Computed values

Pb₆Zr₁₅N₁₀ (space group P3̄m1) | r2SCAN | enthalpy of formation: -1.31 eV atom⁻¹
Sr₄In₂N (space group I4₁/amd) | r2SCAN | enthalpy of formation: -0.65 eV atom⁻¹
Pd₃As₂ (space group Ibam) | r2SCAN | enthalpy of formation: -0.35 eV atom⁻¹
Al₂Te₃ (space group I4̄2d) | r2SCAN | enthalpy of formation: -0.49 eV atom⁻¹ [expt.: Al2Te3 (phase not stated): formation enthalpy = -78 kcal/mol, or -0.676 eV/atom (298 K, combustion microbomb calorimetry)]
LiMg₂GaTe₄ (space group Pc) | r2SCAN+rVV10 | enthalpy of formation: -0.86 eV atom⁻¹
V₃B₇ (space group C2/m) | r2SCAN | enthalpy of formation: -0.67 eV atom⁻¹
ordered Mg₀.₇₅Hg₀.₂₅Te (space group P4̄3m) | HSEsol | enthalpy of formation: -0.82 eV atom⁻¹
CuSeO₄ (space group P1̄) | r2SCAN+U+rVV10 | enthalpy of formation: -0.76 eV atom⁻¹ [expt.: CuSeO4 (phase not stated): formation enthalpy = -114.36 kcal/mol (298 K)]
AuInO₂F₂ (space group P2/m) | optB86b-vdW | enthalpy of formation: -1.40 eV atom⁻¹
Li4Tm3Sb2 (space group P-62m) | r2SCAN | enthalpy of formation: -0.28 eV atom⁻¹
B₂AsP (space group Pna2₁) | r2SCAN | enthalpy of formation: -0.28 eV atom⁻¹
Ca₅YGe₃ (space group Imm2) | r2SCAN | enthalpy of formation: -0.70 eV atom⁻¹